crystal	functional	remark	result
non-crystalline In₀.₄₈Ga₀.₂₈Zn₀.₂₄O₁.₃₈	r2SCAN+rVV10	a learned potential made the glass	density (d) 6.192 g cm⁻³; Young's modulus of elasticity 105 GPa; average cation coordination 5.01; average bond length 2.059 Å; formation energy -1.79 eV per atom
amorphous As39Sb20Se24.6Te16.4	a learned potential	-	mass per unit volume 5.094 g cm⁻³; atomic number density 32.66 atoms/nm³; mean coordination number ⟨r⟩ 2.741
non-crystalline HfAlOxNy (Hf:Al = 75:25, O:N = 72:28)	r2SCAN+rVV10	a learned potential made the glass	density (d) 8.575 g cm⁻³; Young's modulus of elasticity 159 GPa; average cation coordination 5.69; average bond length 2.069 Å; formation energy -3.01 eV per atom
non-crystalline ZrOxNy (O:N = 50:50)	r2SCAN+rVV10	a learned potential made the glass	density (d) 5.565 g cm⁻³; Young's modulus of elasticity 148 GPa; average cation coordination 5.88; average bond length 2.159 Å; formation energy -2.61 eV per atom
non-crystalline SiAlOxNy (Si:Al = 60:40, O:N = 61:39)	r2SCAN+rVV10	a learned potential made the glass	density (d) 2.889 g cm⁻³; Young's modulus of elasticity 163 GPa; average cation coordination 4.15; average bond length 1.753 Å; formation energy -2.23 eV per atom
amorphous Al51Lu41Zr8 oxynitride with 38% N	r2SCAN+rVV10	a learned potential made the glass	density (d) 6.397 g cm⁻³; Young's modulus of elasticity 142 GPa; average cation coordination 4.91; average bond length 2.073 Å; formation energy -2.68 eV per atom
a-Zr₀.₆₇Ta₀.₃₃	r²SCAN	a learned potential made the glass	density (d) 9.269 g cm⁻³; mean coordination 12.4; average bond length 3.138 Å; formation energy 0.175 eV per atom
non-crystalline Sn₀.₅₅In₀.₂₉Al₀.₁₆O₁.₇₇₅	r2SCAN+rVV10	a learned potential made the glass	density (d) 6.190 g cm⁻³; Young's modulus of elasticity 118 GPa; average cation coordination 5.66; average bond length 2.060 Å; formation energy -1.96 eV per atom
amorphous Ta53Ti22Nb6Te19 oxide	r2SCAN+rVV10	a learned potential made the glass	density (d) 6.304 g cm⁻³; Young's modulus of elasticity 84.5 GPa; average cation coordination 5.30; average bond length 1.953 Å; formation energy -2.73 eV per atom
non-crystalline Ta₀.₇₅Mg₀.₂₅O₂.₁₂₅	r2SCAN+rVV10	a learned potential made the glass	density (d) 7.223 g cm⁻³; Young's modulus of elasticity 111 GPa; average cation coordination 5.66; average bond length 1.994 Å; formation energy -3.04 eV per atom
non-crystalline Ti₀.₇₅Nb₀.₁₅Al₀.₁O₂.₀₂₅	r2SCAN+rVV10	a learned potential made the glass	density (d) 3.997 g cm⁻³; Young's modulus of elasticity 117 GPa; average cation coordination 5.57; average bond length 1.934 Å; formation energy -3.20 eV per atom
non-crystalline Nb₀.₇₂Ba₀.₂₈O₂.₀₈	r2SCAN+rVV10	a learned potential made the glass	density (d) 4.693 g cm⁻³; Young's modulus of elasticity 53.0 GPa; average cation coordination 6.18; average bond length 2.269 Å; formation energy -3.02 eV per atom
non-crystalline Si₀.₅Ca₀.₃₃P₀.₁₇O₁.₇₅₅	r2SCAN+rVV10	a learned potential made the glass	density (d) 2.643 g cm⁻³; Young's modulus of elasticity 57.6 GPa; average cation coordination 4.77; average bond length 1.956 Å; formation energy -3.03 eV per atom
non-crystalline Zn₀.₃₅Si₀.₂₉Sn₀.₂₂In₀.₁₄O₁.₅₈	r2SCAN+rVV10	a learned potential made the glass	density (d) 5.029 g cm⁻³; Young's modulus of elasticity 90.7 GPa; average cation coordination 4.75; average bond length 1.951 Å; formation energy -2.10 eV per atom
a-Ge-S-As-Se (26 at.% S, 22 at.% As and 21 at.% Se, balance Ge)	r2SCAN+rVV10	a learned potential made the glass	density (d) 4.037 g cm⁻³; Young's modulus of elasticity 26.4 GPa; mean coordination 2.82; average bond length 2.375 Å; formation energy -0.126 eV per atom
amorphous Si54Ca25Ge14Zn7 oxide	r2SCAN+rVV10	a learned potential made the glass	density (d) 3.007 g cm⁻³; Young's modulus of elasticity 64.6 GPa; average cation coordination 4.58; average bond length 1.928 Å; formation energy -2.81 eV per atom
amorphous Co70B22C8	r²SCAN	a learned potential made the glass	density (d) 8.054 g cm⁻³; mean coordination 11.4; average bond length 2.347 Å; formation energy 0.100 eV per atom
amorphous Bi17Te83 oxide	r2SCAN+rVV10	a learned potential made the glass	density (d) 6.020 g cm⁻³; Young's modulus of elasticity 40.4 GPa; average cation coordination 4.37; average bond length 2.059 Å; formation energy -1.15 eV per atom
non-crystalline In₀.₄₅Ga₀.₃₃Zn₀.₂₂O₁.₃₉	r2SCAN+rVV10	a learned potential made the glass	density (d) 6.029 g cm⁻³; Young's modulus of elasticity 93.6 GPa; average cation coordination 4.83; average bond length 2.034 Å; formation energy -1.80 eV per atom
a-Fe₀.₄₈Co₀.₁₇B₀.₁₄P₀.₂₁	r²SCAN	a learned potential made the glass	density (d) 6.907 g cm⁻³; mean coordination 11.2; average bond length 2.441 Å; formation energy -0.120 eV per atom
amorphous Si oxynitride with 48% N	r2SCAN+rVV10	a learned potential made the glass	density (d) 2.768 g cm⁻³; Young's modulus of elasticity 161 GPa; average cation coordination 4.01; average bond length 1.691 Å; formation energy -1.93 eV per atom
amorphous Si63P21Zn9La7 oxide	r2SCAN+rVV10	a learned potential made the glass	density (d) 2.786 g cm⁻³; Young's modulus of elasticity 58.3 GPa; average cation coordination 4.17; average bond length 1.729 Å; formation energy -2.79 eV per atom
a-Co₀.₈₅Ga₀.₀₅B₀.₁	r²SCAN	a learned potential made the glass	density (d) 8.617 g cm⁻³; mean coordination 12.3; average bond length 2.459 Å; formation energy 0.0683 eV per atom
amorphous In67Mg19W14 oxide	r2SCAN+rVV10	a learned potential made the glass	density (d) 6.516 g cm⁻³; Young's modulus of elasticity 95.1 GPa; average cation coordination 5.50; average bond length 2.100 Å; formation energy -2.05 eV per atom